Within r2SCAN+rVV10, Li2CeAcTe4 (P2/m) is found to have a me* of 6.50 m_e. Within r²SCAN, Tm3Au3Sb4 (I-43d) is found to have a me* of 0.29 m_e. Na5AgF6 (C2/m) was studied in r²SCAN, where its me* equals 0.62 m_e. CaLa3Mn4O10 (Pc) was studied in r2SCAN+U, where its me* equals 2.40 m_e. Within r²SCAN, Ba3CaGe2O8 (P-3m1) is found to have a me* of 0.43 m_e. Er2NCl3 (C2/m) was studied in r2SCAN+rVV10, where its me* equals 1.40 m_e. Within r²SCAN, Sr2ZrSnO6 (P21/c) is found to have a me* of 0.61 m_e. Within r2SCAN+U, Rb2Ni(H2P2O7)2·2H2O (P-1) is found to have a me* of 36.00 m_e.